aqueous cleavage of the Si-C bond of SiF₃-CH₂OH (a cluster model of a low-k film, as made or after a plasma) by acid hydrolysis with H₃O⁺, microsolvated by 3 extra waters, 1 mol/L etchant, associative route / LC-ωPBE-D3(BJ)/SMD//B3LYP-D4 (remark: this method missed its lab check; probably too high, as the hydronium must stay beside the bond) / activation free energy at 25 °C (largest rise from the reactants or any earlier minimum) 166.6 kJ mol⁻¹ / log10(k_Eyring/s⁻¹) per bond at 25 °C with 1 mol/L etchant -16.4
O-deficient site (V_O) with added N close to the a-ZrO₂/a-Al₂O₃ interface, z = 0.1 Å into amorphous Al₂O₃, with z = 0 at interface 1 / HISS (remark: one site in one model; the defect moves or rebonds away from this site; includes a wider rearrangement of the stack; an unsure charge correction; its depth differs with its charge; the same calculation in HSE06 missed its lab check) / ε(+5/+2) − E_VBM, a-ZrO₂ 2.53 eV
bare monoclinic HfO2(001), O atom (bonded to C, and to Hf of the surface) of intact adsorbed CO2, coverage 0.95 per nm² / r2SCAN ΔSCF on r2SCAN+rVV10 geometries (remark: its lab check passed, but had no case like this; the surface is metastable, as it has a lower form) / BE(O 1s) relative to E_vac of the surface prior to adsorption (single-line experimental calibration) 538.04 eV / oxygen 1s core-electron binding energy shift (ΔCEBE) from the same level in the substrate 2.00 eV / initial-state term of ΔE_B(O 1s) relative to the substrate line 0.89 eV / O 1s final-state shift vs. the substrate line 1.11 eV
fluorinated β-Ga₂O₃(010) with 11.6 F/nm², ligand transfer F* + SiH2Cl2 → Cl* + SiH2FCl, which hands Cl to a top Ga atom (originally bonded to 3 F and 2 O), cell area 1.37 nm² / r2SCAN+rVV10 (remark: this method missed its lab check on barriers; a lower path may exist; a more strongly bound state lies off this path; the ligand ends on another atom; the surface is metastable, as it has a lower form) / overall barrier height with desorption, max(E_j − E_i) for state j after state i 0.17 eV